Simulation summary

HfRuSi (space group F-43m) by DFT (PBEsol) => D_calc 9.594 g/cm³, mean nearest-neighbour distance 2.586 Å, unit-cell edge length a 5.972 Å, ⟨dNN⟩ (Ru site, 8-fold coordination) 2.586 Å
Mg2PdZn (space group P4/mmm) by DFT (PBEsol) => bulk modulus K 77 GPa
CaPd2As2 (space group I4/mmm), +3% biaxial strain in the (001) plane by DFT (PBEsol) => density of states within about 0.2 eV of the Fermi energy 0.370 states/eV per atom, energy relative to the unstrained structure 10.12 meV per atom, mean in-plane stress (negative in compression) 2.904 GPa
BaCu3Ru4O12 (space group Im-3) by DFT (PBE) => D_calc 7.150 g/cm³, mean nearest-neighbour distance 2.000 Å, unit-cell edge length a 7.544 Å, ⟨dNN⟩ (Ba site, 12-fold coordination) 2.730 Å
Cd3ZnTe2Se2 (space group Amm2), -3.6% uniaxial strain along [001] by DFT (PBEsol) => effective mass of electrons 0.06 m0
AgCuAu (space group I4mm), at 16 GPa by PET-OMat-S (machine-learned potential) => mean atomic volume 14.3 Å3/atom
BrClCoH4O2 (space group Cm), FM spin arrangement by HSE06 hybrid DFT => net magnetic moment μ 0.33 μB per atom
In5P3As2 (space group Imm2) by r2SCAN meta-GGA => effective mass of electrons 0.04 m0
2H-barium cobaltate, +2% biaxial strain parallel to (0001), zero out-of-plane strain by DFT (PBEsol) => mean nearest-neighbour distance 2.076 Å, shortest center-to-vertex distance in the Ba coordination polyhedron 2.870 Å, distance from barium to the furthest atom in its first coordination sphere 2.997 Å
BCo2V4 (space group Fd-3m) by DFT (PBE) => mean atomic volume 11.8 Å3/atom
TaNbO5 (space group C2/m), -3.6% uniaxial strain along [010] by r2SCAN meta-GGA => effective mass of electrons 0.78 m0
BGa2P4Sc (space group Pm), 8 GPa by DFT (PBE) => distance from phosphorus to the furthest atom in its first coordination sphere 2.428 Å, volume change -8.997 %